## Ru4NiPdAl4 [Amm2]
PBEsol results
longest Al–neighbour distance in the first coordination sphere: 2.564 angstrom

## Cs2AgAuTe2 [P-6m2], -1% uniaxial strain along [0001]
r²SCAN50 results
calculated band gap E_g: 2.66 eV

## CdZn4Se4Te [R3m, no. 160]
HSE06 results
calculated direct gap E_g,dir: 0.670 eV
hole effective mass (harmonic mean over directions): 0.329 m_0

## NbPt3 intermetallic [P6_3/mmc, no. 194]
r2SCAN results
formation energy: -0.70 eV/atom

## strontium magnesium sulfide (SrMg2S3) [P-3m1, no. 164], on the lattice of CaMg2S3
r2SCAN results
calculated band gap E_g: 2.77 eV

## Ba4SbAs [Cmcm]
rVV10 results
remark: doubtful: it includes the strain energy of another functional's geometry
ΔE_mix vs. I4/mmm Ba2As and I4/mmm Ba2Sb: 11.86 meV per atom

## Hf3Ti2In intermetallic [Cmmm, no. 65]
LDA results
density of states within about 0.2 eV of the Fermi energy: 1.222 states/eV per atom

## ZrGeC2 [P3m1, no. 156]
PBEsol on HSE06 bands+SOC results
mean mobility of electrons over crystal directions at room temperature: 348.8 cm²/(V s)
basal-plane electron mobility at room temperature: 512.4 cm²/(V s)
electron mobility along the c axis at room temperature: 21.52 cm²/(V s)
μ_p at room temperature (isotropic average): 29.31 cm²/(V s)
300 K ab-plane hole mobility μ_h: 42.07 cm²/(V s)

## Sr4ZnIn intermetallic [P4/mmm, no. 123]
HSE12s results
lowest optical-branch frequency at the BZ center (negative for an imaginary mode): 34.87 cm^-1

## SrGeF6 [Fm-3m]
BEEF-vdW results
calculated direct gap E_g,dir: 5.761 eV

## HfPdCu4 [F-43m]
r2SCAN results
atomic volume: 13.3 Å³/atom

## Mg2PdAl intermetallic [P6_3/mmc, no. 194]
PBEsol results
lowest optical-branch frequency at the BZ center (negative for an imaginary mode): 86.96 cm^-1